First-principles data

NaCdSbS3 (#15), (110) surface, 8.5 Å thick film / LAK / electron affinity 4.03 eV
Hg2Ge2PAs3 (#5) / HSE06 (remark: doubtful: it includes the strain energy of another functional's geometry) / energy of formation -0.03 eV per atom
SnZrNb2S8 (#10), point defect Nb_i^{0}, supercell size: 24 atoms / rVV10 / density of states within about 0.4 eV of the Fermi level 0.503 states/eV per atom
Hf2NiAsP (#194), (10-10) surface, 6.5 Å thick film / PBEsol+DMFT / largest lasting moment of a d shell in the paramagnet 0.065 μB / largest instantaneous moment of a d shell 1.030 μB / mass enhancement of the quasiparticles 1.068
SrPdRhGe2 (#129), point defect Ge_Rh^{0}, 30-atom supercell, referenced to the pure elements / r2SCAN (remark: doubtful) / defect formation energy 1.83 eV
Ti4AgCu3Al4 (#38), point defect Al_Ti^{0} (next to 1 Ag, 5 Al, 6 Cu and 4 Ti), supercell size: 36 atoms / PBEsol / density of states within about 0.4 eV of the Fermi level 0.824 states/eV per atom / spin polarisation near the Fermi level -3.56 % / largest spin moment on one atom 0.839 μB
thiospinel NiCo2S4, point defect S_Ni^{0}, supercell size: 28 atoms / PBEsol / density of states within about 0.4 eV of the Fermi level 0.563 states/eV per atom
La10Co2InSn (I4/mmm) / SevenNet-l3i5 (machine-learned potential) / highest zone-centre vibration of the computed cell 105.0 cm⁻¹
HoB12 (#225) / r2SCAN / net moment 0.30 μB per atom
Cs5HBr4 (I4/mmm) / PBEsol / volume 44.6 Å³ per atom
Y5CS5 (#12), (010) surface, 8.1 Å thick film / PBEsol / surface energy 0.67 J/m²
Sc4BBi2 (#139), (001) surface, 7.5 Å thick film / HISS+SOC (remark: doubtful: it includes the strain energy of another functional's geometry) / surface energy 0.56 J/m²
LuAuAl (#157), point defect In_Al, 1/9 substitution / HSE06 / density of states within about 0.4 eV of the Fermi level 0.394 states/eV per atom
HfCuSn (P63mc), Ti substituting for Hf, 1 in 12 / HSE06 / density of states within about 0.4 eV of the Fermi level 0.286 states/eV per atom
Y5BSe4 (#87), point defect Se_B^{0}, supercell size: 40 atoms / PBEsol / density of states within about 0.4 eV of the Fermi level 0.361 states/eV per atom
VTeSe4 (#12) / HSEsol / calculated band gap 0.00 eV